optPBE-vdW gives Hf2Ir3Ni4 (C2/m) an average DOS within approximately ±0.2 eV of the Fermi level of 0.923 states/eV per atom.
SevenNet-l3i5 (machine-learned potential) predicts that Au2Ag2Ga (C2/c) has an E$_f$ of -0.1 eV per atom.
DFT (PBEsol) predicts that rhombohedral Cu$_3$Mo$_3$Rh$_2$ (R32, No. 155) has a volume per atom of 14 Å3/atom.
WC predicts that Ta4FeCu3 (Pmmm) has an average DOS within approximately ±0.2 eV of the Fermi level of 0.688 states/eV per atom, a spin polarization around the Fermi energy of 32.07 % and a max. atomic spin moment m$_s$ of 1.202 Bohr magnetons.
rev-vdW-DF2 predicts that orthorhombic selenium dioxide (Pmc2$_1$, No. 26) (remark: doubtful: it relaxed to a cell whose proportions differ from the given one's by over 8%) has an orientationally averaged effective hole mass (harmonic average) of 2.689 m_e and a median optical transition energy of 6.246 eV.
hybrid DFT (HSE06) predicts that MAX-phase niobium gallium carbide (+1.6% uniaxial strain along [11-20]) has a volume per atom of 14 Å3/atom.
DFT (PBEsol) predicts that monoclinic IrPSb (P2$_1$/c, No. 14) (+1.6% biaxial strain in the (001) plane, other dimensions held) has an electron effective mass m* of 0.51 m_e.
hybrid DFT (HSE06) gives hexagonal CaNiSi$_2$ (P6$_3$/mmc, No. 194) (+2% uniaxial strain along [0001]) a volume per atom of 18 Å3/atom.
DFT (r2SCAN) gives hexagonal Ge$_2$Nb$_3$SiV$_3$ (P$\bar{6}$2m, No. 189) (no spin) an average DOS within approximately ±0.4 eV of the Fermi level of 0.997 states/eV per atom and a relative energy vs. FM start of 174.6 meV per V atom.
MACE-MPA-0 (machine-learned potential) gives Sn4HgS5 (R-3m) a volume per atom of 24 Å3/atom.
PET-OMat-S (machine-learned potential) predicts that tetragonal AgAlGe$_2$La (I$\bar{4}$m2, No. 119) has an E$_f$ of -0.5 eV per atom.
rev-vdW-DF2 gives LiCdBr3 (C2/m) an electron effective mass m* of 0.36 m_e.